{"formula": "LiAgCl2", "sg": "R-3m", "case": "+1.6% strain along [1-100], no Poisson relaxation", "xc": "PBEsol", "remark": "without LO-TO splitting", "highest-frequency Γ mode without LO–TO splitting [cm-1]": 267}
{"formula": "TaNbSb2", "sg": "Imm2", "xc": "PET-MAD-S 1.6 (machine-learned potential)", "remark": "without LO-TO splitting", "highest-frequency Γ mode without LO–TO splitting [cm-1]": 238}
{"formula": "RbSr3AsSe2", "sg": "P4/mmm", "xc": "PBEsol", "remark": "without LO-TO splitting", "highest-frequency Γ mode without LO–TO splitting [cm-1]": 186}
{"formula": "Si5Ge4Sn", "sg": "R3m", "xc": "PET-OMAD-S (machine-learned potential)", "remark": "without LO-TO splitting", "highest-frequency Γ mode without LO–TO splitting [cm-1]": 475}